Calculations on cadmium iron oxide spinel ferrite(100) with r2SCAN+U (remark: with the H2O split) yield a H2O adsorption energy (ΔE_ads) at a cationic metal or metalloid center of -1.21 eV and an adsorption energy difference (CO minus H2O) at a metal or metalloid cation site of 0.74 eV.

With r2SCAN, we obtain for the (001) surface of Ba2O(SO4) (C2/m) (remark: with the H2O split) a H2O adsorption energy (ΔE_ads) at a cationic metal or metalloid center of -1.28 eV and an adsorption energy difference (H2O minus NH3) at a metal or metalloid cation site of -0.62 eV.